HISS gives CaCuRuGe2 in I-4m2 a DOS near E<sub>F</sub> (about ±0.2 eV) of 0.451 states/eV per atom. r2SCAN+SOC gives SnPbGe2Te6 in P312 (-1% biaxial strain in the (0001) plane) a DOS near E<sub>F</sub> (about ±0.2 eV) of 0.310 states/eV per atom. r2SCAN+SOC gives ordered ZnS<sub>0.4</sub>Se<sub>0.6</sub> in R-3m a DOS near E<sub>F</sub> (about ±0.2 eV) of 0.161 states/eV per atom. r2SCAN meta-GGA predicts that Ti2CoGa in F-43m (remark: doubtful) has a DOS near E<sub>F</sub> (about ±0.2 eV) of 0.633 states/eV per atom, an average electron speed at the Fermi level of 1.802 10⁵ m/s, a spin polarisation in the vicinity of the Fermi level of 96.46 % and a maximum atom-resolved spin moment of 1.359 μ_B. r2SCAN meta-GGA gives MoGeAs in P4/nmm (on the lattice of NbGeAs) a DOS near E<sub>F</sub> (about ±0.2 eV) of 0.715 states/eV per atom, a Drude plasma energy ħω_p averaged over directions of 3.604 eV, a basal-plane Drude plasma energy ħω_p of 3.891 eV, an intraband plasma frequency ω<sub>p</sub> (E ∥ c) of 2.945 eV, a bulk resistivity × MFP, directional mean of 13.43 10⁻¹⁶ Ω m² and an in-plane ρλ product of 11.94 10⁻¹⁶ Ω m². DFT-LDA gives Mg3Pd2AuGa3 in P-62m a DOS near E<sub>F</sub> (about ±0.2 eV) of 0.351 states/eV per atom. HSE06 hybrid DFT gives ZnFeY<sub>2</sub>C in P4/mmm (ε_[110] = +3.6%, uniaxial) a DOS near E<sub>F</sub> (about ±0.2 eV) of 0.338 states/eV per atom, a strain energy of 8.265 meV/atom and a σ (uniaxial, tension positive) of 4.190 GPa. WC predicts that Zn<sub>2</sub>Cd<sub>2</sub>SrBa in P-3m1 (remark: doubtful) has a DOS near E<sub>F</sub> (about ±0.2 eV) of 0.770 states/eV per atom. SCAN+rVV10 predicts that Ba2Ir2RhAuB4 in C222 has a DOS near E<sub>F</sub> (about ±0.2 eV) of 0.335 states/eV per atom. r2SCAN meta-GGA gives Ti4WCu3 in P4/mmm (on the lattice of Ti4WZn3) a DOS near E<sub>F</sub> (about ±0.2 eV) of 0.807 states/eV per atom, a spin polarisation in the vicinity of the Fermi level of 2.98 % and a maximum atom-resolved spin moment of 0.811 μ_B. HISS gives V<sub>3</sub>TiC<sub>2</sub> in P3m1 a DOS near E<sub>F</sub> (about ±0.2 eV) of 0.431 states/eV per atom. OFR2 predicts that AlW<sub>2</sub> in I4/mmm (in the V<sub>2</sub>Al lattice) has a DOS near E<sub>F</sub> (about ±0.2 eV) of 0.816 states/eV per atom and an average electron speed at the Fermi level of 3.406 10⁵ m/s.